Crystal; Space group; Case; Method; Remark; Result
rhombohedral Pb2CdSnTe4; R3m; point defect Pb_Te^0 (next to 3 Pb and 3 Sn), 32 atoms/cell; DFT-r2SCAN; -; calculated HOMO-LUMO gap 0.122 eV
orthorhombic Ra2CdBi2; Ibam; point defect Cd_i^0, 30 atoms/cell; DFT-HSE06; -; calculated HOMO-LUMO gap 0.000 eV
monoclinic Ge2Sb2SeTe4; Cm; -; r2SCAN+rVV10; -; calculated HOMO-LUMO gap 0.000 eV
tetragonal Ag2HgSnTe4; I-42m; point defect V_Te^0, 32 atoms/cell; mBEEF; -; calculated HOMO-LUMO gap 0.057 eV
2H-barium nickel trioxide; -; point defect Fe_Ni, site fraction 1/6; DFT-HSE06; -; "calculated HOMO-LUMO gap 2.434 eV; net spin magnetization integrated over the cell 2 Bohr magnetons; maximum spin magnetic moment on a single atom 1.946 Bohr magnetons"
rhombohedral CaMnC2O6; R-3; point defect Bi_Mn, site fraction 1/4; DFT-r2SCAN; -; calculated HOMO-LUMO gap 0.000 eV
rhombohedral ordered Mg0.5Cd0.5Se0.75Te0.25; R3m; point defect Bi_Te, site fraction 1/4; DFT-HSE06; -; calculated HOMO-LUMO gap 0.000 eV
monoclinic ordered Sn0.4375Ge0.375Si0.1875; Pm; point defect Sn_Si^0 (site 1 of 3), 32 atoms/cell; DFT-PBEsol; -; calculated HOMO-LUMO gap 0.000 eV
trigonal Zr2Sn2PtS10; P-3m1; point defect In_Zr, site fraction 1/6; r2SCAN+D3(BJ); -; calculated HOMO-LUMO gap 0.000 eV
rhombohedral HgZn5Te6; R3; point defect Br_Te (site 2 of 4), site fraction 1/12; DFT-r2SCAN; -; calculated HOMO-LUMO gap 0.000 eV
tetragonal CaMgSn; P4/nmm; point defect Ge_Sn, site fraction 1/8; DFT-HSE06; -; calculated HOMO-LUMO gap 0.180 eV
rhombohedral ordered Si0.5Ge0.5; R3; -; optB88-vdW; -; calculated HOMO-LUMO gap 0.000 eV
molybdic oxide-II; P21/m; point defect Cd_Mo, site fraction 1/8; GW (G0W0 from r2SCAN); -; calculated HOMO-LUMO gap 1.414 eV
D4-ordered silver antimony ditelluride; -; point defect Cl_Te, x_Cl = 12.5%; DFT-r2SCAN; -; calculated HOMO-LUMO gap 0.000 eV
trigonal PbSi2C3; P3m1; point defect P_Si (site 1 of 4), site fraction 1/12; DFT-PBEsol; -; calculated HOMO-LUMO gap 0.000 eV
tetragonal Cs3GeF7; P4/mbm; point defect Sb_Ge, site fraction 1/4; HISS; -; "calculated HOMO-LUMO gap 2.165 eV; net spin magnetization integrated over the cell 1 Bohr magnetons; maximum spin magnetic moment on a single atom 0.248 Bohr magnetons"
rhombohedral ordered In0.875Ga0.125As0.625Sb0.375; R3m; -; DFT-HSE06; -; calculated HOMO-LUMO gap 0.060 eV
monoclinic ordered In0.8Ga0.2As; Cm; -; DFT-r2SCAN; -; calculated HOMO-LUMO gap 0.154 eV
rhombohedral ordered Sb2S0.5Se0.5Te2; R3m; point defect V_Te^0 (site 3 of 4), 40 atoms/cell; rVV10; -; calculated HOMO-LUMO gap 0.144 eV
rhombohedral Al6C3N2; R-3m; point defect Re_Al (next to 1 N), site fraction 1/24; DFT-PBEsol; doubtful: the moment doesn't fit the electron count, so bands are partly filled on this k-mesh; calculated HOMO-LUMO gap 0.000 eV
Ga6Al2As3Sb5; Pm; neutral As vacancy (site 3 of 3), 32-atom cell; DFT-HSE06; -; calculated HOMO-LUMO gap 0.000 eV
In4Al2PAs5; P3m1; neutral As vacancy (site 2 of 5), 36-atom cell; DFT-r2SCAN; -; calculated HOMO-LUMO gap 0.000 eV
rhombohedral CsLi2BiBr6; R-3; point defect Ni_Li, site fraction 1/6; DD-r2SCANH; -; "calculated HOMO-LUMO gap 2.829 eV; net spin magnetization integrated over the cell 1 Bohr magnetons; maximum spin magnetic moment on a single atom 0.971 Bohr magnetons"
Y4Sb3Bi; Pm-3m; neutral Sb-on-Bi antisite, 32-atom cell; B3LYP; -; calculated HOMO-LUMO gap 0.000 eV